| Compound | Symmetry | System | Method | Remark | Result |
|---|---|---|---|---|---|
| antipolar orthorhombic (Pbca) HfO2 with Si on 6.25% of the cation sites | - | stress-free, one quasi-random Hf30Si2O64 cell | HSE06 on r2SCAN+rVV10 geometries | not checked against measurements | calculated E_gap (counting any defect levels) 5.55 eV |
| O⁻ production by DEA to gas-phase MnO3Cl with MnO2Cl as the neutral fragment | - | - | ωB97M-V//ωB97X-D3(BJ) | not checked against measurements; unsure, as CCSD(T) disagrees; the double hybrid and the other functionals disagree; a ground state's spin is unsure | 0 K thermochemical limit for the reaction 1.01 eV |
| gas-phase negative ion formation via e⁻ + IrO(OH) → Ir(OH)⁻ + O | - | - | r2SCAN-D4//ωB97X-D3(BJ) | not checked against measurements; a ground state's spin is unsure | 0 K thermochemical limit for the reaction 4.78 eV |
| amorphous Si3N4 with 4.3 NH2/nm² and 4.3 NH/nm² | - | band of the antisymmetric N-H stretch of NH2 bonded to Si (the lower in wavenumber of 2 such; 2 modes per cell), 1.2 nm² surface cell | DFT-PBEsol | such values missed their lab check in r2SCAN+rVV10; one small patch, and a learned potential made the glass | intensity-weighted band center in the harmonic approximation 3488 cm⁻¹ |
| Cu2As | P4/nmm | r2SCAN structure | r2SCAN + Boltzmann transport with a constant relaxation time | this method missed its lab check on Hall coefficients for a constant mean free path | ordinary Hall effect (OHE) coefficient in a weak a-axis magnetic field at 295 K (negative for electrons) 0.532 ×10⁻¹⁰ m³/C; 295 K low-field ordinary Hall coefficient (B along c, electrons negative, holes positive) 1.40 ×10⁻¹⁰ m³/C; ordinary Hall coefficient R0 in the weak-field limit at 295 K, averaged over directions (negative for electron-like carriers) 0.823 ×10⁻¹⁰ m³/C |
| formation of Co(TMEDA)Cl* and Al(C2H5)2Cl* from Co(TMEDA)Cl2* and Al(C2H5)2* over Al/Co-terminated CoAl(110) | - | tmeda: tetramethylethylenediamine | optB88-vdW//rev-vdW-DF2 | the same calculation in rev-vdW-DF2 missed its lab check; only an estimate, as no saddle converged | activation barrier with respect to the separately adsorbed reactants 0.36 eV |
| aqueous conversion of [TeF2(OH)2] (seesaw, singlet) to [TeF2(OH)2(H2O)] (square pyramidal, singlet) | - | H₂O(l) used to balance the equation | LC-ωPBE-D3(BJ)/SMD//B3LYP-D4 with no outer waters | not checked against measurements | standard Gibbs free energy change at 25 °C 12.4 kJ mol⁻¹ |
| the aqueous half-reaction [Ce(OH)(H2O)7]³⁺ + e⁻ ⇌ [Ce(OH)(H2O)7]²⁺ | - | - | r2SCAN-D4/SMD//B3LYP-D4 with no outer waters and a literature proton hydration energy | the same calculation in ωB97M-V/SMD missed its lab check; the method's mean absolute error on like measurements is 0.26 V; Ce's f orbital was held fixed, which can move it by several kJ/mol | standard electrode potential vs SHE 0.79 V |
| F–H bond cleavage in adsorbed HF on Rh(111), leaving F* and H* | - | - | optB88-vdW//rev-vdW-DF2 | not checked against measurements | ΔrE for separately adsorbed species -0.20 eV |
| a single Mo adatom on Mo(110) with W in a quarter of its top layer | - | - | r2SCAN+rVV10 | not checked against measurements; the added element's arrangement is assumed | ΔE_hop, easy direction 0.661 eV |
| gas-phase reaction Ir(CH2CHCH2)(CO)3 → Ir(CH2CHCH2)(CO)2 + CO | - | - | ωB97M(2)//PBE0-D3(BJ) | not checked against measurements | molar reaction enthalpy at 298 K 76.0 kJ mol⁻¹ |
| unimolecular decomposition of LuF3(g) to LuF2(g) and F(g) | - | - | B2GP-PLYP-D3(BJ)//ωB97X-D3(BJ) | not checked against measurements | BDE at 0 K 6.41 eV |